Calculated properties

Hf2MoSi2 (P4/mbm, no. 127) was studied in r2SCAN meta-GGA, where its magnetization M equals 0.00 μB/atom.

ScTi5C4N2 (Pmmm) was studied in r2SCAN meta-GGA, where its magnetization M equals 0.00 μB/atom.

Cs2AgScCl6 (Fm-3m) was studied in r²SCAN+rVV10, where its magnetization M equals 0.00 μB/atom.

Within r2SCAN meta-GGA, Be2PN3 (Cmc21, no. 36) is found to have a magnetization M of 0.00 μB/atom.

Al5Rh3O12 (R3, no. 146) was studied in r2SCAN meta-GGA, where its magnetization M equals 0.00 μB/atom.

Cr3Nb5Se20 (Pm, no. 6) was studied in r²SCAN+rVV10 (remark: the magnetic order is undecided), where its magnetization M equals 0.32 μB/atom.

lithium gadolinium double molybdate (LiGdMo2O8) (P2/c, no. 13) was studied in r2SCAN meta-GGA (remark: the magnetic order is undecided), where its magnetization M equals 0.00 μB/atom.

Bi2Cr5O18 (P1, no. 1) was studied in r²SCAN+rVV10, where its magnetization M equals 0.00 μB/atom.

Within r2SCAN meta-GGA, Sr2MgOsSi2 (P4/nmm, no. 129) is found to have a magnetization M of 0.00 μB/atom.

TiMnSi (Pnma) was studied in r2SCAN meta-GGA, where its magnetization M equals 0.00 μB/atom.

Within r2SCAN meta-GGA, Pt2CuAg (R-3m, no. 166) is found to have a magnetization M of 0.00 μB/atom.

Within r2SCAN meta-GGA, WMo2B2 (P4/mbm) is found to have a magnetization M of 0.00 μB/atom.

NaTaW2N4 (P63/mmc, no. 194) was studied in r2SCAN meta-GGA, where its magnetization M equals 0.00 μB/atom.

Sr15LaBiCr15O64 (P-4, no. 81) was studied in r2SCAN meta-GGA, where its magnetization M equals 0.00 μB/atom.

Ti4AuGa2Al9 (I4/mmm, no. 139) was studied in r2SCAN meta-GGA, where its magnetization M equals 0.00 μB/atom.

CuBS2 (P21/c) was studied in r²SCAN+rVV10, where its magnetization M equals 0.00 μB/atom.